amorphous InGaZnO$_4$ (a-InGaZnO$_4$), O atom (bonded to 1 In, 1 Ga and 2 Zn; to 1 In, 1 Ga and 1 Zn without the defect; 3.92 Å from the defect) at interstitial H (charge +1; as a hydroxyl; nearest metals Zn at 2.2 Å, In at 2.6 Å, Ga at 2.7 Å, In at 2.8 Å and Ga at 2.9 Å) by HSE06 on r2SCAN geometries (remark: such values missed their lab check; a learned potential made the glass) → ¹⁷O C_Q 3.00 MHz
C$_2$H$_6$ adsorbed on hydroxylated m-HfO$_2$($\bar{1}$11), 2.3 terminal + 2.3 bridging OH nm⁻², coverage 0.76 per nm², intact by RPBE-D3//r2SCAN+rVV10 (remark: not checked against measurements) → adsorption energy E$_{ads}$ (negative = exothermic) -0.30 eV